1. Hg2STe [P-4m2]: PBEsol average volume per atom 29.7 Å^3/atom
2. Sn2SiGeO8 [Pmmm], +1% uniaxial strain along [100], other dimensions held: PBEsol hole effective mass (harmonic mean over directions) 1.672 m0, E$_{strained}$ − E$_{unstrained}$ 1.278 meV per atom, σ (uniaxial, tension positive) 4.405 GPa